Computed values

At the r2SCAN level, TaV2CN2 (Amm2) shows an electronic density of states near the Fermi level (within about 0.2 eV) of 0.585 states/eV per atom.
At the PBE level, a 2D form of ordered Zr0.5Ti0.5PCl (+1% in-plane biaxial strain) (remark: doubtful) shows an electronic density of states near the Fermi level (within about 0.2 eV) of 0.105 states/eV per atom.
According to revPBE, tetragonal CuO (P4_2/mmc) (+1% biaxial strain parallel to (001)) has an electronic density of states near the Fermi level (within about 0.2 eV) of 0.564 states/eV per atom, a mean Fermi speed of 2.928 10⁵ m/s, an elastic strain energy of 1.083 meV atom⁻¹ and an average in-plane stress (tensile positive) of 1.762 GPa.
According to LDA, NbReS4 (P-6m2) has an electronic density of states near the Fermi level (within about 0.2 eV) of 0.746 states/eV per atom.
At the PBEsol level, tetragonal TiCo2Ni (P4/mmm) (-1.6% biaxial strain parallel to (100)) shows an electronic density of states near the Fermi level (within about 0.2 eV) of 0.990 states/eV per atom, a mean Fermi speed of 2.329 10⁵ m/s, an electron spin polarization in an energy window around EF of -43.73 %, a maximum atom-resolved spin moment of 0.874 μB, an elastic strain energy of 5.484 meV atom⁻¹ and an average in-plane stress (tensile positive) of -4.652 GPa.
At the r2SCAN level, theta-CuGa2 (P4/mmm) (+3% biaxial strain in the (001) plane) shows an electronic density of states near the Fermi level (within about 0.2 eV) of 0.283 states/eV per atom and an average in-plane stress (tensile positive) of 3.567 GPa.
According to LDA, SnCd3S4 (P4/mmm) (remark: doubtful) has an electronic density of states near the Fermi level (within about 0.2 eV) of 0.129 states/eV per atom.
At the PBEsol level, Cu4O2SeS (P2) (-1.5% biaxial strain in the (001) plane) shows an electronic density of states near the Fermi level (within about 0.2 eV) of 0.426 states/eV per atom and an elastic strain energy of 2.638 meV atom⁻¹.
At the PBE level, NbWTe4 (P-6m2) shows an electronic density of states near the Fermi level (within about 0.2 eV) of 0.566 states/eV per atom.
According to LDA, orthorhombic MoGeO4 (Cmmm) has an electronic density of states near the Fermi level (within about 0.2 eV) of 0.426 states/eV per atom, a shear modulus (VRH average) of 125.1 GPa, a Young's modulus (Voigt–Reuss–Hill average) of 325.1 GPa, a Poisson's ratio (Voigt–Reuss–Hill average) of 0.299, a longitudinal wave velocity of the polycrystalline aggregate of 8.209 km s⁻¹ and a transverse sound velocity vt of the polycrystalline aggregate of 4.393 km s⁻¹.
At the PBE level, Ti2AlC MAX phase shows an electronic density of states near the Fermi level (within about 0.2 eV) of 0.342 states/eV per atom.
At the PBE level, face-centered cubic W shows an electronic density of states near the Fermi level (within about 0.2 eV) of 1.293 states/eV per atom and a mean Fermi speed of 4.781 10⁵ m/s.